Computed values

BaHfF<sub>6</sub> (Cmme, #67) was studied in HSE06, where its calculated least direct gap equals 9.57 eV. Na<sub>2</sub>GeN<sub>2</sub> (P-4m2, #115) was studied in HSEsol, where its calculated least direct gap equals 1.84 eV, its density equals 4.21 g/cm³ and its energy above competing phases equals 255 meV/atom.